Simulation summary

Calculations on CrTaO₄ (110) (I4₁md) (7.0 Å thick film) with GGA-PBEsol yield a mean distance to the nearest neighbour of 1.904 Å, a distance between the film's outermost nuclei of 6.586 Å and a shortest distance between two atoms of 1.859 Å.
Calculations on spinel CdRh₂O₄ with SevenNet-l3i5 (machine-learned potential) yield a volume of 13 Å³ per atom.
With GGA-PBEsol, we obtain for YInN₂ (110) (P4/mmm) (4.8 Å thick film) (remark: doubtful: the k-mesh, or the interpolation on it, may be too coarse) a density of states at the Fermi level of 0.084 states/eV per atom.
Calculations on the (10-10) surface of TiNi2Al3 (P-3m1) (9.7 Å film) with GGA-PBEsol (remark: doubtful: it includes the strain energy of another functional's geometry) yield a surface energy of 1.5 J/m².
With PET-MAD-S 1.6 (machine-learned potential), we obtain for WGeSi (I4mm) a formation energy of -0.1 eV per atom.
Calculations on Sr₂N (112̄0) (R3̄m) (3.8 Å thick film) with DFT-LDA (remark: doubtful) yield a density of states within about 0.2 eV of the Fermi level of 0.231 states/eV per atom.
Calculations on TiPdSi₂ (010) (P2₁/m) (7.0 Å thick film) with GGA-PBEsol yield a work function of 4.5 eV.
With MS2, we obtain for HfTiGe₂ (010) (Amm2) (3.8 Å thick film) (remark: doubtful: it includes the strain energy of another functional's geometry) a surface energy of 1.9 J/m².
With GGA-PBE, we obtain for Znᵢ× in MgHg₂Zn₃S₆ (Cm) (24 atoms per supercell) a largest shift of a host atom of 1.453 Å.
With DFT-LDA, we obtain for CoFe (R3̄m) a largest spin moment on one atom of 2.895 μB. As measured, CoFe (Pm-3m) has an ordered moment of 2.9 μB (for Fe, ordered alloy, neutron diffraction and magnetometer).
Calculations on Na₂CdPb (F4̄3m) with r2SCAN+SOC yield a theoretical band gap of 0.0 eV.
With GGA-PBEsol, we obtain for the (101) surface of epsilon-TiH2 (I4/mmm) (7.6 Å film) a work function of 4.2 eV.